Simulation summary

When regular O site near the interface between amorphous InGaZnO4 and amorphous SiO2 on top of it (1.6 Å into the amorphous SiO2 from interface 1, total charge +1, reaction: O-H → H on another O, sought towards the channel's middle) is calculated with r²SCAN + harmonic transition-state theory (remark: one path at one site in one model; only H's modes are counted, with one too many at the saddle; no tunnelling; not checked against measurements), the kr,H/kr,D at 125 °C is 2.7 and the kr,H/kr,D at 400 °C is 1.7.

When gaseous CH3C(CH2)NCH2 (10 Pa in 100 Pa of N2) is calculated with unimolecular rate theory on ωB97M(2)//PBE0-D3(BJ) (remark: the same calculation in ωB97M-V missed its lab check on main-group rates; faster routes may be missing), the log10 of the upper limit to the total single-step unimolecular decomposition rate in s⁻¹ at 100 °C is -31.3, the log10 of the upper limit to the total single-step unimolecular decomposition rate in s⁻¹ at 200 °C is -20.6, the log10 of the upper limit to the total single-step unimolecular decomposition rate in s⁻¹ at 300 °C is -13.6, the log10 of the upper limit to the total single-step unimolecular decomposition rate in s⁻¹ at 400 °C is -8.7 and the temperature at which the upper bound on the total single-step unimolecular decomposition rate constant reaches 0.01 s⁻¹ is 615 °C.

We ran scalar-relativistic r²SCAN on an isolated pair of neutral Li and Fe atoms (lowest electronic state found, spin-unrestricted) and found that its 2M_S at R = 0.7 Å is 1, its 2M_S at R = 0.8 Å is 1, its 2M_S at R = 0.9 Å is 1, its 2M_S at R = 1 Å is 1, its 2M_S at R = 1.1 Å is 3 and its 2M_S at R = 1.2 Å is 3.

We ran HSE on N on O's site in amorphous In-Zn oxide (In:Zn = 5:1) (at an O site originally bonded to In at 2.06 Å, In at 2.13 Å, In at 2.24 Å, Fermi level at the conduction band minimum, against ½N2 and ½O2) (remark: a learned potential made the glass; not checked against measurements, and a related check on crystals missed; a single hole may be bound too weakly; one site in one model) and found that its energy required to form the defect in charge state 0 is 4.41 eV.

When the mean spectrum of 8 random O atoms in InGaZnO4 in a low-density amorphous state at 5.53 g/cm³ (sample 2, generated by quenching, no defect introduced, smeared by 1 eV, energy axis anchored to the peak position measured for ZnO) is calculated with r²SCAN with a full core hole (remark: such values missed their lab check; a learned potential made the glass), the X-ray absorption onset E_onset at the O K edge (0.25 Mb criterion) is 532.02 eV, the intensity-weighted mean energy of the O K-edge absorption (528–548 eV) is 538.63 eV, the X-ray absorption peak energy Ep (O K edge, 1st of 2 peaks) is 534.2 eV and the O K-edge NEXAFS peak energy (2nd peak out of 2) is 545.0 eV.

We ran HSE on the C-C pair (C_N–C_N) in sinoite (disilicon dinitride oxide) (charge +1, spin 1/2, about C1 symmetry, nucleus: O with 2 Si at 1.59 to 1.63 Å, 2.77 Å from the atom with the most spin) (remark: this charge is never the stable one) and found that its smallest-magnitude principal value of the ¹⁷O hyperfine tensor is -22.1 MHz, its ¹⁷O HFC principal value Aii (second largest in magnitude) is -22.8 MHz, its ¹⁷O principal hyperfine coupling constant (largest in magnitude) is -34.0 MHz and its A_iso^core(¹⁷O) is 2.63 MHz.

When a Xe atom (in FXe; bonded to F, and to O of the surface) of reacted XeF2 (split into FXe (on O) and F (on Si)) on dried amorphous SiO2 substrate with exposed, strained silicon sites and 1.4 × 10¹⁴ free OH groups per cm² (surface concentration Γ = 0.69 nm⁻²) is calculated with r²SCAN ΔSCF on r²SCAN+rVV10 geometries (remark: not checked against measurements; one small patch, and a learned potential made the glass; the surface is metastable, as it has a lower form; other products may be lower; less sure, as electrons probably drifted into a level that the hole pulls down), the Xe 3d5/2 core-level shift with respect to Xe bound to 2 F atoms in gaseous XeF2 is -1.27 eV and the Xe 3d5/2 core-level shift minus its initial-state part, relative to Xe bonded to 2 F in gas-phase XeF2 is -1.26 eV.

We ran r²SCAN on the Al–vacancy pair (V_Cu–Al_Cu) in copper (in the lowest-energy configuration along its migration path) (remark: a rival form or path lies close; the same calculation in PBEsol missed its lab check) and found that its lowest eigenvalue of the elastic dipole tensor (positive for lattice expansion) is -1.9 eV, its median of the three elastic dipole tensor eigenvalues (positive when the crystal tends to expand) is -1.7 eV and its highest principal component of the elastic dipole tensor, P_max (positive for expansion of the host) is -1.1 eV.